* Zr2TiS2Se4 in P3m1, at a pressure of 0.5 GPa: r2SCAN+rVV10 cell volume per atom 23 Å³/atom